Computed values

Q: What does B3LYP-D4/C-PCM give for the intermediate in the aqueous cleavage of the Ge-Ge bond of GeH2(GeH3)-GeH3 (a cluster model of germanium) by water (4 further explicit waters, in pure water, direct path with no adduct; at this point: with the bond broken and a new group on the center)?
A: The Ge-Ge distance (bond to the leaving group) is 6.111 Å, the Ge-O distance (new bond) is 1.848 Å and the angle between the new bond and the bond to the leaving group is 13 degrees.

Task: estimate the B3LYP-D4/C-PCM result for the second intermediate in the aqueous cleavage of the Ge-Ge bond of Ge(GeH3)2(OH)-GeH3 (a cluster model of germanium) by NH2O⁻ (3 further explicit waters, etchant at 1 mol/L, associative path; at this point: with the bond broken and a new group on the center).
Answer: Ge-Ge distance (bond to the leaving group) 4.251 Å

Q: What does B3LYP-D4/C-PCM give for the third transition state in the aqueous cleavage of the Ge-Ge bond of Ge(OH)3-GeH3 (a cluster model of germanium) by HF2⁻ with NH4⁺ (3 further explicit waters, etchant at 1 mol/L, its parts already together, associative path; at this point: H transfer)?
A: The Ge-Ge distance (bond to the leaving group) is 4.265 Å and the magnitude of the imaginary frequency is 1018 cm-1.